DFT results

With r2SCAN, we obtain for Pb$_{2}$CuO$_{2}$F$_{2}$ (I4/mmm) (remark: without LO-TO splitting) a highest phonon wavenumber at q = 0 (without LO–TO splitting) of 601 1/cm.